Simulation summary

At the r²SCAN level, cubic Co3IrSi8 [Pm-3m, cubic] shows an atomic volume of 13 Å3/atom. At the r²SCAN level, LaTa3N6 [P21/m] shows an atomic volume of 12 Å3/atom. According to r²SCAN+U+rVV10, triclinic Ni3Mo4O15 [P-1, triclinic] has an atomic volume of 12 Å3/atom. According to r²SCAN+rVV10, orthorhombic zinc titanium nitride [Pmc2_1, orthorhombic] has a bulk modulus K of 171 GPa. At the an optimally tuned hybrid (PBE-based, with a spin-orbit correction) level, zinc-blende beryllium telluride shows a calculated E_g^dir − E_g (optimally tuned hybrid) of 1.80 eV. At the HSE06 level, orthorhombic K2LiVSe4 [Fddd, orthorhombic] shows a calculated bandgap of 2.0 eV. According to HSE06, trigonal Ca10(O2)(PO4)6 [P-3, trigonal] has a calculated bandgap of 5.1 eV. According to r²SCAN+rVV10, monoclinic LiSbSeS [Cc, monoclinic] has an atomic volume of 22 Å3/atom. According to r²SCAN, monoclinic TbLu3Fe4Si8 [Pm, monoclinic] has a bulk modulus K of 141 GPa. According to r²SCAN, a rhombohedral LiAg3Ta4O12(10-14) slab [R3, rhombohedral] has a surface energy γ of 1.1 J/m2. At the r²SCAN+rVV10 level, TiSi2N4 [P-3m1] shows a calculated bandgap of 0.9 eV. At the r²SCAN level, c-zirconium(IV) nitride [I-43d, cubic] shows a mean specific surface energy of the Wulff polyhedron of 2.00 J/m2, a flatness of the Wulff construction of 1, an elongation of the Wulff shape of 1, a sphericity of the equilibrium crystal shape of 0.98 and a formation energy ΔE_f for a 5 nm crystallite of -1.576 eV/atom.